Compound, Symmetry, Case, Theory, Result
monoclinic Ti4W, "P21/m, monoclinic", "(010) face, 9.1 Å film", HISS, calculated bandgap 0.0 eV
Al4PAsSb2, Cm, "(010) surface, 4.1 Å film", PBEsol, ionisation energy 5.4 eV